First-principles data

With PET-OMAD-S (machine-learned potential), we obtain for cubic La4AsP3 (space group Pm-3m) an enthalpy of formation of -1.40 eV per atom.

Calculations on trigonal AlInP2 (space group P3m1) with PBE yield an enthalpy of formation of -0.40 eV per atom.